Calculated properties

rock-salt ZnO (space group Fm-3m), neutral O vacancy, 32-atom cell
functional: PBE+D4
calculated widest band gap in the vicinity of the Fermi level: 1.312 eV
calculated occupied-unoccupied gap: 1.312 eV
measured: undoped ZnO (P63mc): band gap = 3.3 eV (298 K)